Computed values

Formula, Space group, Case, Functional, Strong-absorption edge at α = 10 × 10⁴ cm⁻¹ [eV], Reflectivity R(λ = 589 nm) [%], Refractive index at 589 nm, Imaginary part of the refractive index at 589 nm, Refractive index at 193 nm, Imaginary part of the refractive index at 193 nm, experiment
TaLaMg2O6, R-3, at 2.5 gigapascals, GGA-PBEsol, 4.477, 14.22, 2.211, 0.000, 2.087, 1.275, -
rhombohedral S, -, -, r2SCAN+D3(BJ), 3.187, 21.16, 2.704, 0.001, 1.455, 1.307, "S (α, orthorhombic, Fddd): refractive index = 2.0377 (at 589 nm, orthorhombic)"
CdCu2SiSe4, I-42m, at the lattice parameters of Cu2CdGeSe4, HSE, 2.621, 24.85, 2.966, 0.241, 2.282, 1.733, -
AgBGeO4, I-4, -, DD-RSH-CAM, 7.764, 5.928, 1.644, 0.000, 1.834, 0.020, -
WNb2HfO10, P4, at 10 gigapascals, HSE, 5.157, 13.40, 2.155, 0.000, 2.335, 1.168, -
RbCsO8BrCl, R3m, -, evGW0@r2SCAN, 10.18, 3.791, 1.484, 0.000, 1.555, 0.000, -
BaSrO4, C2/m, at 4 GPa, GGA-PBEsol, 5.921, 11.26, 2.010, 0.000, 2.615, 0.427, -
RhKGeS4, Imma, at the lattice parameters of AgRhGeS4, HSE, 2.829, 26.62, 3.132, 0.000, 2.295, 1.475, -